HSE06 on r2SCAN+rVV10 geometries predicts that Al/Ta co-substituted Pca2₁ HfO$_2$ (Al on 6.25% of cation sites, Ta on 6.25% of cation sites) (film orientation (001), -2% biaxial strain, single quasi-random Hf$_{28}$Al$_2$Ta$_2$O$_{64}$ supercell, lowest unconstrained path located for switching 32 formula units) (remark: not checked against measurements; the path passes a structure below both polar states) has an activation barrier for ferroelectric switching of 38.9 meV per formula unit.
r2SCAN + T-matrix and Boltzmann transport predicts that In-site Mn in c-In$_2$O$_3$ (C2 In site, charge state +1, 3 unpaired electrons, phonon scattering by free carriers neglected, 1e20 cm⁻³ defects) (remark: this method missed its lab check on dopants that give free carriers; the defect's scattering is probably a little low; leaves out scattering by the defect's spin or reorientation) has a mean phonon-defect scattering rate τ⁻¹ at 0.5 THz from the force-constant perturbation V$_K$ alone of 0.012 ns⁻¹, a mean phonon-defect scattering rate τ⁻¹ at 1 THz from the force-constant perturbation V$_K$ alone of 0.21 ns⁻¹, a mean phonon-defect scattering rate τ⁻¹ at 1.5 THz from the force-constant perturbation V$_K$ alone of 1.1 ns⁻¹, a mean phonon-defect scattering rate τ⁻¹ at 2 THz from the force-constant perturbation V$_K$ alone of 4.2 ns⁻¹, a mean phonon-defect scattering rate τ⁻¹ at 3 THz from the force-constant perturbation V$_K$ alone of 32 ns⁻¹ and a mean phonon-defect scattering rate τ⁻¹ at 4 THz from the force-constant perturbation V$_K$ alone of 38 ns⁻¹.
r2SCAN+rVV10 gives a free-standing wurtzite (P6_3mc) GaN(0001) slab with 6 cation layers (2×2 surface unit cell (35 Å²) with 1 each of NH$_2$⁻ and H⁺ adsorbed on the positive and negative sides, respectively) (remark: not checked against measurements; without spin, though a triplet is lower in r2SCAN+rVV10; it may have no barrier to the lower form; only metastable) an interplanar spacing of cation planes 1 and 2, indexed from the surface the polarization points toward of 2.601 Å, an interplanar spacing of cation planes 2 and 3, indexed from the surface the polarization points toward of 2.587 Å, an interplanar spacing of cation planes 3 and 4, indexed from the surface the polarization points toward of 2.582 Å, an interplanar spacing of cation planes 4 and 5, indexed from the surface the polarization points toward of 2.586 Å and an interplanar spacing of cation planes 5 and 6, indexed from the surface the polarization points toward of 2.599 Å.
hybrid DFT (HSE06) gives a substitutional Se atom adjacent to a substitutional Ga atom in Si-I (M$_{tot}$ = 0 μ_B at q = +1, M$_{tot}$ = 1 μ_B at q = 0) a configuration coordinate displacement ΔQ for the +1/0 transition of 0.87 amu^½ Å and a largest single-atom relaxation between charge states +1 and 0 of 0.06 Å.
DFT (r2SCAN) predicts that a Li interstitial defect adjacent to Hf-site Sr in monoclinic HfO$_2$ (M$_{tot}$ = 0 μ_B at q = +1, M$_{tot}$ = 1 μ_B at q = 0) (remark: one charge is never the lowest (negative U); the carrier changes its orbital on the way; one vibration describes it poorly; the host also self-traps holes; such barriers missed their lab check, and real ones can be far lower) has a classical barrier to hole trapping by the defect in charge state 0, from configuration-coordinate curves of 1.30 eV.
RPBE//rev-vdW-DF2 gives the breakdown of the cyclopentadienyl complex Al(CH$_3$CH(CH$_2$)CH$_3$)2(Cp) into Al(CH$_3$CH(CH$_2$)CH$_3$)(Cp) and CH$_3$CH(CH$_2$)CH$_3$ (all adsorbed) on the aluminum/cobalt-terminated (110) face of CoAl (remark: an adsorbate's ring lies on the surface, and has nearly left its metal) an activation barrier relative to the adsorbed reactant of 0.37 eV.
r2SCAN+rVV10 gives the reaction Al-O + NH3 → Al-NH2 + H-O of one molecule with one Al-O bond in non-crystalline Al$_3$O$_3$N (at one 1.98 Å bond picked for a low transition state, with the attacked Al bonded to 4 O and 1 N, and the leaving O to 3 Al at angles of 89° and 138° to the bond, before the molecule comes) (remark: a learned potential made the glass) a Bader charge on the attacked Al atom of 2.49 e and a net Bader charge on the departing O of -1.67 e.
r2SCAN+rVV10 predicts that SiMe3Cl adsorbed on GaAs(100)-(2×2), ending in As dimers with one H each (molecular adsorption, coverage 0.78 nm⁻²) has a Bader charge on the adsorbate (net, positive for electron loss) of -0.02 e and a change in vacuum level on adsorption of -0.52 eV.
r2SCAN ΔSCF on r2SCAN+rVV10 geometries predicts that a surface O atom (bonded to H and Si, and to Zr of the adsorbate; level with the adsorbate-free surface's top heavy atom) beside reacted Zr(OiPr)4 (turned into C12H29O4Zr (with H from the slab, on O)) on SiO$_2$(101) (α-cristobalite, single SiOH: 4.9 nm⁻²) (θ = 0.61 nm⁻²) (remark: its lab check passed, but had no case like this; other products may be lower) has an E$_B$(O 1s) (adsorbate-free surface E$_{vac}$ = 0, calibrated to one experimental line) of 538.87 eV, a binding energy offset of the oxygen 1s photoemission peak from the substrate's own peak of 0.90 eV, an O 1s XPS shift due to initial-state effects, measured from the substrate's own peak of 0.73 eV and a core-hole screening contribution to the O 1s BE shift relative to the substrate signal of 0.17 eV.
RPBE gives diffusive transport of sulfur in the bulk of molybdenum (remark: the same calculation in r2SCAN missed its lab check) a migration barrier of the S interstitial or interstitialcy of 0.25 eV.
r2SCAN+rVV10 predicts that the etch step (*N)2(*NH)Si(NH2) + HF(g) + HF(g) → (*N)2SiF(NH2)···*NH2 + HF(g) (HF adding across the Si-N back bond (to *NH), with a second HF as the proton's relay) on a-Si$_3$N$_4$ with 4.3 NH$_2$/nm² and 4.3 NH/nm² (Si site (starting bonds N 1.71, N 1.71, N 1.81, N 1.85 Å), cell area 1.16 nm²) (remark: this method missed its lab check on barriers; a higher saddle may lie on the way; a proton is already shared or passed in the adsorbed state; its edge-sharing tetrahedra may be unusually reactive; one patch of a glass that a learned potential made; one site of one small amorphous model; other bonds change too; the saddle covers only a later part of the step; the surface is metastable, as it has a lower form) has an intrinsic activation barrier (referenced to the adsorbed reactants) of 1.15 eV.
DD-RSH-CAM predicts that vanadium (V, which isn't a vacancy) on Bi's site in rhombohedral Bi2Te3 (R-3m) (remark: this charge state isn't settled) has a r$_{min}$(V–Te), charge state q = -1 of 2.94 Å and an off-center displacement of V (charge state -1) of 0.22 Å.
DFT (r2SCAN) gives an O atom (bonded to 2 Ga and 2 Zn; 3.05 Å from the defect) at an O vacancy holding one H (charge +1; as H on metal; the missing O was bonded to 1 In, 2 Ga and 1 Zn; nearest metals Ga at 1.8 Å, In at 2.3 Å, Ga at 2.8 Å, Zn at 2.9 Å and Zn at 3.2 Å) in amorphous In-Ga-Zn oxide (In:Ga:Zn = 1:4:1) (remark: not checked against measurements; a learned potential made the glass; without the cell's charged background, about 0.2 eV higher per unit of positive charge; with the core hole its sign may differ) an O 1s XPS binding energy shift (initial-state approximation) referenced to the mean of all O sites in the defect-free film of -0.03 eV and a defect-induced initial-state shift in the O 1s binding energy of the same atom of 0.37 eV.
DD-r2SCAN predicts that a vacancy of Si next to interstitial H in 4H-SiC (P63mc) (on the hexagonal site of Si, net spin 1 μB at charge 0 and 2 μB at charge -1) (remark: may be a broken-symmetry spin state; the spin is unsure; such values missed their lab check) has a lattice relaxation energy in charge state 0, starting from the relaxed structure of charge state -1 of 0.28 eV, a dimensionless Huang–Rhys coupling constant S for the defect relaxing in charge state 0 from its charge -1 geometry of 4.1, an effective vibrational energy ħΩ of the charge 0 state along the 0/-1 configuration coordinate of 56 meV, a lattice relaxation energy in charge state -1, starting from the relaxed structure of charge state 0 of 0.28 eV, a dimensionless Huang–Rhys coupling constant S for the defect relaxing in charge state -1 from its charge 0 geometry of 4.1 and an effective vibrational energy ħΩ of the charge -1 state along the 0/-1 configuration coordinate of 56 meV.
hybrid DFT (HSE06) predicts that O-site N adjacent to La-site Ge in hexagonal La$_2$O$_3$ (lowest formation energy configuration for each q) (remark: the supercell may bias an open shell's anisotropy; not checked against measurements) has a shift of the defect formation energy on -1.5% hydrostatic volume change, q = +3, Fermi level pinned at the valence band maximum of 73 meV, a shift of the defect formation energy on +1.5% hydrostatic volume change, q = +3, Fermi level pinned at the valence band maximum of -91 meV, a strain-induced shift in formation energy under -2% in-plane biaxial strain on (001), q = +3, E$_F$ = E$_{VBM}$ of -69 meV, a strain-induced shift in formation energy under +2% in-plane biaxial strain on (001), q = +3, E$_F$ = E$_{VBM}$ of 224 meV, an E$_{form}$(ε = -1%) − E$_{form}$(ε = 0), uniaxial σ ∥ [100], q = +3, E$_F$ = E$_V$, lowest-energy orientation of 28 meV and an E$_{form}$(ε = +1%) − E$_{form}$(ε = 0), uniaxial σ ∥ [100], q = +3, E$_F$ = E$_V$, lowest-energy orientation of -35 meV.
optB88-vdW//rev-vdW-DF2 predicts that the reaction Ni(CH3N(CH3)CH2C(CH3)O)(dmap)* → Ni(dmap)* + CH3N(CH3)CH2C(CH3)O* on Ni/Si-terminated NiSi(010) (axes b < a < c) (dmap: 1-dimethylamino-2-propoxide) (remark: the same calculation in rev-vdW-DF2 missed its lab check; the saddle has no imaginary mode on a rigid slab; the surface itself rearranges; an earlier saddle may be higher) has an activation barrier relative to the adsorbed reactant of 0.48 eV.
hybrid DFT (HSE06) gives Ge-site Rh in rutile GeO$_2$ (No. 136) (lowest formation energy configuration for each q) (remark: the supercell may bias an open shell's anisotropy; not checked against measurements) a lowest principal value of the force dipole tensor at defect charge q = 0 (positive when it dilates the crystal) of 3.4 eV, an intermediate eigenvalue of the elastic dipole tensor in charge state 0 (positive for lattice expansion) of 4.0 eV and a highest principal component of the elastic dipole tensor, P$_{max}$ (charge state 0, positive for expansion of the host) of 10.4 eV.
DFT (PBEsol) gives 1L Ga$_2$S$_2$Se (α-In$_2$Se$_3$ prototype, bottom→top S-Ga-S-Ga-Se) (polar form = fourfold metal below, reversed form = fourfold metal above, evaluated at the polar form's lattice) (remark: not checked against measurements) a VBM relative to the vacuum level above of -5.251 eV and an E$_{CBM}$ − E$_{vac}$ (top side) of -3.372 eV.
DD-r2SCAN predicts that Sn-site Cu in rutile SnO$_2$ (No. 136) (M$_{tot}$ = 2 μ_B at q = -1, M$_{tot}$ = 1 μ_B at q = -2) (remark: such values missed their lab check) has a classical (Franck-Condon) emission energy for radiative electron capture at charge -1 of 0.14 eV, a vertical excitation energy from the defect level to the CBM, initial charge state -2 of 1.97 eV, a classical (Franck-Condon) emission energy for radiative hole capture at charge -2 of 2.01 eV and an optical ionization energy (vertical) for hole detrapping from charge -1 of 3.85 eV.
RPBE//rev-vdW-DF2 gives (CH3)2NNH2 on Co(0001) (remark: the same calculation in rev-vdW-DF2 missed its lab check) an energy of adsorption (negative = exothermic) of -0.09 eV and a formation energy relative to CH$_4$(g), NH$_3$(g) and H$_2$(g) of 3.82 eV.
r2SCAN+rVV10 predicts that a Cl atom (bonded to Si, and to Zr of the surface) of intact adsorbed SiH2Cl2 on pristine monoclinic ZrO$_2$($\bar{1}$11) (θ = 0.75 nm⁻²) (remark: at best metastable, as a reacted form is lower) has a Cl-Si bond distance of 2.20 Å, a Cl–Zr(surf) bond length of 2.86 Å and a height above the topmost non-hydrogen atom of the adsorbate-free surface of 1.4 Å.
DFT (r2SCAN) gives a Ta interstitial defect in c-BP (q = +1) an interatomic distance r between Ta and its 4th–6th closest P atoms of 2.53 Å and a bond-stretching force constant k between Ta and its 4th through 6th closest P atoms of 8.9 eV/Å².
optB86b-vdW on r2SCAN geometries gives vacancy-mediated migration of Cu in TiSi (No. 62) (replacing titanium, paired with a titanium vacancy, with b < c < a) (remark: the same calculation in r2SCAN missed its lab check) an extrinsic diffusion activation energy (fixed vacancy concentration) of 2.79 eV.
ωB97X-D3(BJ) gives gaseous SeMe(NHtBu) (name: (tert-butylamido)(methyl)selenium) a Se–C distance (center to ligand) of 1.932 Å, a distance between the selenium and nitrogen atoms of 1.844 Å and a ∠C–Se–N of 97 degrees.